Calculated properties

Y2LiSn (P4/mmm, #123) was studied in HSE06, where its density of states within about 0.2 eV of the Fermi level equals 0.682 states/eV per atom, its mean Fermi velocity equals 3.666 10⁵ m/s, its shear modulus (Hill average) equals 35.45 GPa, its Young's modulus (Hill average) equals 86.77 GPa, its elastic constant C11 equals 97.56 GPa and its elastic constant C12 equals 21.45 GPa.
Within rVV10+SOC, ReSn2S2Se4 (P3m1) is found to have a density of states within about 0.2 eV of the Fermi level of 0.402 states/eV per atom.
Within r²SCAN, Hf2TaCN2 (I4/mmm) is found to have a density of states within about 0.2 eV of the Fermi level of 0.255 states/eV per atom, a Drude plasma energy (mean over directions) of 7.272 eV, a Drude plasma energy (in the basal plane) of 8.538 eV, a Drude plasma energy (along c) of 3.585 eV, a resistivity times mean free path, ρλ (mean over directions) of 9.130 10⁻¹⁶ Ω m² and a resistivity times mean free path, ρλ (in the basal plane) of 6.828 10⁻¹⁶ Ω m².
La3CuN (P4/mmm) was studied in PBEsol (remark: doubtful), where its density of states within about 0.2 eV of the Fermi level equals 0.801 states/eV per atom.
Within SCAN+rVV10, α-Zr (P63/mmc) is found to have a density of states within about 0.2 eV of the Fermi level of 0.933 states/eV per atom and a mean Fermi velocity of 3.263 10⁵ m/s.
Within HSE06, CaLa2Cu (R-3m, #166) is found to have a density of states within about 0.2 eV of the Fermi level of 1.158 states/eV per atom and a mean Fermi velocity of 2.071 10⁵ m/s.
Within OFR2, TaPt (Amm2, #38) (using the MoPt cell parameters) is found to have a density of states within about 0.2 eV of the Fermi level of 0.901 states/eV per atom.
Within PBEsol, Pd2B (Pnnm, #58) (under biaxial strain of -1.2% in the (100) plane) is found to have a density of states within about 0.2 eV of the Fermi level of 0.265 states/eV per atom, an energy relative to the unstrained cell of 1.918 meV/atom and a mean in-plane stress, positive in tension of -2.074 GPa.
Cu3Zn (P-6m2, #187) was studied in optB86b-vdW, where its density of states within about 0.2 eV of the Fermi level equals 0.303 states/eV per atom and its mean Fermi velocity equals 9.874 10⁵ m/s.
Ni3SbSn2 (P6/mmm) was studied in LDA, where its density of states within about 0.2 eV of the Fermi level equals 0.673 states/eV per atom.
Within HSE06, ZrRhNiCu (Pmmm, #47) (under uniaxial strain of +3% in the [001] direction) is found to have a density of states within about 0.2 eV of the Fermi level of 0.159 states/eV per atom, a mean Fermi velocity of 4.887 10⁵ m/s, an energy relative to the unstrained cell of 6.872 meV/atom and a uniaxial stress, positive in tension of 5.012 GPa.
TiIrAgGa (F-43m, #216) (using the TiIrCuGa cell parameters) was studied in r²SCAN, where its density of states within about 0.2 eV of the Fermi level equals 0.763 states/eV per atom, its mean Fermi velocity equals 3.127 10⁵ m/s, its Drude plasma energy (mean over directions) equals 4.070 eV and its resistivity times mean free path, ρλ (mean over directions) equals 10.51 10⁻¹⁶ Ω m².